Computed values

| Crystal | System | Method | Remark | Result |
|---|---|---|---|---|
| exchange reaction GaF3(g) + SiH2Cl2(g) → GaHF2(g) + SiHCl2F(g) | - | PW6B95-D3(BJ)//ωB97X-D3(BJ) | not checked against measurements | enthalpy of reaction at 298 K -91.2 kJ mol⁻¹ |
| the gas-phase reaction Ru(chd)(CO)3 → Ru(CO)3 + chd | chd: 1,3-cyclohexadiene | ωB97M(2)//PBE0-D3(BJ) | not checked against measurements | reaction enthalpy at 298 K 304.5 kJ mol⁻¹ |
| gas-phase reaction between TaBr5 and SiH3 yielding TaBr4 and SiH3Br by abstraction | - | CCSD(T)//ωB97X-D3(BJ) | the same calculation in ωB97M-V missed its lab check on transition metals' reaction enthalpies; strong spin-orbit coupling is left out | enthalpy of reaction at 298 K -110.7 kJ mol⁻¹ |
| the gas-phase reaction Hf(CH3O)(MeCp)2(CH3) → Hf(MeCp)2(CH3) + CH3O | - | r²SCAN+rVV10//PBE0-D3(BJ) | not checked against measurements | reaction enthalpy at 298 K 427.2 kJ mol⁻¹ |
| gas-phase reaction Ir(EtCp)(C2H4)2 + H2 → IrH(C2H4)2 + EtCpH | - | r²SCAN-D4//PBE0-D3(BJ) | not checked against measurements | reaction enthalpy at 298 K 179.9 kJ mol⁻¹ |
| gas-phase reaction Y(OiPr)3 → Y(OH)(OiPr)2 + propene | - | CCSD(T)//PBE0-D3(BJ) | not checked against measurements | reaction enthalpy at 298 K 61.4 kJ mol⁻¹ |
| the gas-phase reaction CH2CHCHCO → CH2CHCH + CO | - | ωB97M-V//PBE0-D3(BJ) | not checked against measurements; a species has a lower, rearranged form | reaction enthalpy at 298 K 274.4 kJ mol⁻¹ |
| gas-phase reaction WOI2 → WI2 + O | - | r²SCAN+rVV10//PBE0-D3(BJ) | not checked against measurements | reaction enthalpy at 298 K 746.4 kJ mol⁻¹ |
| the gas-phase reaction Al(iPr-amd)(CH3)2 → Al(iPr-amd) + C2H6 | iPr-amd: N,N'-diisopropylacetamidinate | r²SCAN+rVV10//PBE0-D3(BJ) | not checked against measurements | reaction enthalpy at 298 K 207.3 kJ mol⁻¹ |
| gas-phase addition pathway from WO2Cl2 + H2O to WO(OH)2Cl2 | - | CCSD(T)//ωB97X-D3(BJ) | not checked against measurements | enthalpy of reaction at 298 K -26.0 kJ mol⁻¹ |
| exchange reaction TiI4(g) + Al(CH3)3(g) → Ti(CH3)I3(g) + Al(CH3)2I(g) | - | ωB97M-V//ωB97X-D3(BJ) | not checked against measurements | enthalpy of reaction at 298 K -17.4 kJ mol⁻¹; Gibbs free energy of reaction at 100 °C and 1 bar -27.6 kJ mol⁻¹; Gibbs free energy of reaction at 200 °C and 1 bar -31.4 kJ mol⁻¹; Gibbs free energy of reaction at 300 °C and 1 bar -35.3 kJ mol⁻¹; Gibbs free energy of reaction at 400 °C and 1 bar -39.4 kJ mol⁻¹ |
| gas-phase reaction Al(N(CH3)2)(CH3)2 → Al(CH3)2 + N(CH3)2 | - | ωB97M(2)//PBE0-D3(BJ) | not checked against measurements | reaction enthalpy at 298 K 405.6 kJ mol⁻¹ |